{"compound": "MgHg7S2Te6", "space_group": "Pm", "method": "PET-OMat-S (machine-learned potential)", "volume per atom [Å³ per atom]": 34.6}
{"compound": "NaLiBe₂P₂", "space_group": "P3̄m1, No. 164", "system": "V_Li× defect, calculated in a cell of 54 atoms", "method": "DFT (r2SCAN)", "average outward movement of the atoms coordinating the defect site [angstrom]": -0.020, "largest host-atom relaxation distance [angstrom]": 0.071}
{"compound": "Ca₁₀PbSb₅", "space_group": "Amm2, No. 38", "system": "pair in the middle configuration", "method": "DFT (r2SCAN)", "remark": "doubtful: the average over energy may be far from the value at the Fermi level itself, and can even change the other way", "electronic DOS in a window of about ±0.4 eV centered on the Fermi energy [states/eV per atom]": 0.211}
{"compound": "ScPt₂Si₂", "space_group": "P4/nmm, No. 129", "system": "(100) slab, 5.8 Å thick film", "method": "DFT (PBEsol)", "surface energy per unit area [J/m²]": 1.75}
{"compound": "NbW₃Se₇Te", "space_group": "P3m1, No. 156", "system": "P_Se defect (site 4 of 7), sublattice concentration 1/21", "method": "r2SCAN+SOC", "remark": "doubtful: it includes the strain energy of another functional's geometry", "energy of substitution [eV]": 1.50}
{"compound": "TiWCu", "space_group": "P4/nmm, No. 129", "method": "r2SCAN+D3(BJ)", "volume per atom [Å³ per atom]": 14.3}
{"compound": "YSc₂InN₄", "space_group": "Cmmm, No. 65", "system": "Ge_In defect, sublattice concentration 1/6", "method": "PET-OMat-S (machine-learned potential)", "energy of substitution [eV]": 0.62}
{"compound": "GaAl₇P₇As", "space_group": "Cm, No. 8", "method": "OFR2", "remark": "doubtful: it includes the strain energy of another functional's geometry", "enthalpy of formation [eV/atom]": -0.62}
{"compound": "Ru7IrSi8", "space_group": "Fmmm", "system": "neutral Ru vacancy (site 3 of 3), 32-atom cell", "method": "hybrid DFT (HSE06)", "remark": "doubtful", "electronic DOS in a window of about ±0.4 eV centered on the Fermi energy [states/eV per atom]": 0.129}
{"compound": "Sr₂ZnNAs", "space_group": "P2₁/m, No. 11", "system": "(010) slab, 8.0 Å thick film", "method": "hybrid DFT (HSE06)", "calculated E_gap [eV]": 1.41}
{"compound": "Ti₂Ta₂Ru₃Cu", "space_group": "R3m, No. 160", "system": "Pt_Cu defect, sublattice concentration 1/4", "method": "DFT (r2SCAN)", "energy of substitution [eV]": -1.00}
{"compound": "Pb4Sn4Te5Se3", "space_group": "Cm", "method": "r2SCAN+rVV10", "mean bond length at the Se site for 5-fold coordination [angstrom]": 3.099, "mean bond length at the Te site for 5-fold coordination [angstrom]": 3.161}